Calculated properties

According to RPBE, O at the Σ13 (510)[001] symmetric tilt grain boundary in bcc Mo (one solute atom per 0.76 nm²) (remark: only its sign in r2SCAN was checked against measurements) has a Rice-Wang change in the work of separation per solute atom (negative if embrittling) (solute at its most stable site on either fracture surface) of -1.75 eV.
According to RPBE, Cl at the (10-11)[1-210] symmetric tilt grain boundary of hcp Ru (one impurity atom per 0.66 nm²) (remark: only its sign in r2SCAN was checked against measurements) has a Rice-Wang change in the work of separation per solute atom (negative if embrittling) (solute at its most stable site on either fracture surface) of -5.60 eV.
According to r²SCAN, Sc solute atom in the Σ9 (221)/[1-10] symmetric tilt GB of face-centred cubic Cu (one impurity atom per 0.77 nm²) (remark: only its sign was checked against measurements) has a Rice-Wang change in the work of separation per solute atom (negative if embrittling) (solute left where the cleavage finds it) of 0.15 eV and a change in the work of separation per area (solute left where the cleavage finds it) of 0.03 J/m².